Calculated properties

With RPBE//rev-vdW-DF2, we obtain for PF3/PtSi(011), Si-terminated (axes b < a < c) (in-plane cell area 1.58 nm²) (remark: not checked against measurements) a mean adsorption energy per adsorbate (negative if bound) (0.6 per nm²) of 0.21 eV and a mean adsorption energy per adsorbate (negative if bound) (5.1 per nm²) of 0.12 eV.